First-principles data

According to LDA, Br_S in orthorhombic ordered TiSe0.5S0.5 (Pmm2) (under +1.2% of biaxial strain in the (010) plane ({11-20} on the underlying hexagonal axes), 1 in 8) has an average DOS within approximately ±0.4 eV of the Fermi level of 0.365 states/eV per atom.